At the DFT-LDA level, Zr5AlPb2 (No. 140) shows a density of electronic states g(E) within roughly 0.4 eV on either side of the Fermi level of 0.997 states/eV per atom. At the DFT (PBEsol) level, In3AlN2As2 (No. 8) shows a density of electronic states g(E) within roughly 0.2 eV on either side of the Fermi level of 0.149 states/eV per atom. At the optB88-vdW level, BaVNiAsP (No. 20) (remark: doubtful: it includes the strain energy of another functional's geometry) shows a formation energy of -0.87 eV per atom. At the DFT (PBEsol) level, PdPt11Te6 (No. 1) (pair in the close arrangement) shows a density of electronic states g(E) within roughly 0.4 eV on either side of the Fermi level of 0.470 states/eV per atom. At the DFT (r2SCAN) level, Rh-site Pd (Pd_Rh) in Fe4RhNi3 (No. 51) (substituted fraction x = 1/4) (remark: doubtful: the cells may differ in a second way, such as a distortion that only some of them made, so their differences needn't come from the stated change) shows a density of electronic states g(E) within roughly 0.4 eV on either side of the Fermi level of 0.717 states/eV per atom, a degree of spin polarisation around EF of -59.87 %, a net spin magnetization integrated over the cell of 58.25 μB and a max. atomic spin moment ms of 3.104 μB. According to DFT (r2SCAN), a neutral Ni vacancy in cubic RbNiF3 (Pm-3m) (30-atom cell) (remark: doubtful: the moment doesn't fit the electron count, so bands are partly filled on this k-mesh) has a net spin magnetization integrated over the cell of 1.576 μB and a max. atomic spin moment ms of 1.880 μB. According to SevenNet-0 (machine-learned potential), ZrHf2Ta2Co (No. 119) (remark: doubtful: it relaxed to a cell whose proportions differ from the given one's by over 8%) has a formation energy of -0.04 eV per atom. At the DFT (PBEsol) level, YFe6Si6 (No. 191) shows a density of electronic states g(E) within roughly 0.4 eV on either side of the Fermi level of 0.791 states/eV per atom, a degree of spin polarisation around EF of -48.63 %, a shear modulus (VRH average) of 113.3 GPa, a VRH Young's modulus of 286.4 GPa, a c11 of 338.1 GPa and a c12 of 146.7 GPa. At the PBEsol0 level, TaCoCuAl (F-43m) shows a theoretical max. energy gap near EF of 1.075 eV and a theoretical highest occupied to lowest unoccupied eigenvalue gap of 1.075 eV. At the hybrid DFT (HSE06) level, SrLaAgIn (No. 216) shows a theoretical bandgap energy of 0.00 eV. At the hybrid DFT (HSE06) level, MgCdTeSe (Cc) shows a K0 of 43 GPa. According to DFT (r2SCAN), a (11-20)-oriented Mg3Y4Bi surface (No. 166) (slab thickness = 13.3 Å) has a work function of 3.66 eV. According to DFT (PBEsol), Sc3Zn2Ga (No. 164) has a volume per atom of 18.0 Å³/atom. According to PBEsol+D3(BJ), a (001)-oriented AuBiAs surface (No. 198) (slab thickness = 13.1 Å) has a work function of 4.23 eV. According to r2SCAN+D3(BJ), Ga-site Ti (Ti_Ga) in gallium(II) sulfide (No. 166) (Ti doping level: 7.14%) has an a-axis length of 3.609 Å, a c lattice constant of 23.08 Å, an average bond length at the dopant site (4 nearest neighbors) of 2.414 Å and a lattice volume change on a per-atom basis of 0.514 %. At the DFT (r2SCAN) level, the (010) surface of HT-TiPtGe (Pnma) (3.9 Å film) shows an E_surf of 1.76 J m⁻². At the r2SCAN+D3(BJ)-ATM level, a (100)-oriented Hg2ZnSTe2 surface (No. 119) (slab thickness = 8.7 Å) shows an IP of 5.22 eV. According to hybrid DFT (HSE06), nickel trifluoride (No. 148) has a net spin moment of 0.25 μB per atom. At the N12 level, a (11-20)-oriented Y2ScAlO6 surface (No. 148) (slab thickness = 8.2 Å) shows an IP of 5.84 eV. According to TASK, an isolated sheet of Al2B4N5P (No. 146) (1 monolayer) has a theoretical smallest direct gap of 2.639 eV. At the PET-MAD-S 1.6+D3(BJ) (machine-learned potential) level, KNa4I5 (No. 139) shows a K0 of 18 GPa. According to DFT (r2SCAN), a (001)-oriented monoclinic RhBi2 surface (slab thickness = 9.3 Å) has a density of electronic states g(E) within roughly 0.2 eV on either side of the Fermi level of 0.607 states/eV per atom. At the mTASK level, RbKPdBr4 (Pmmm) (remark: doubtful) shows a theoretical max. energy gap near EF of 4.127 eV. At the DFT (PBEsol) level, Y2Ni4SnGe3 (No. 115) shows a density of electronic states g(E) within roughly 0.4 eV on either side of the Fermi level of 0.571 states/eV per atom.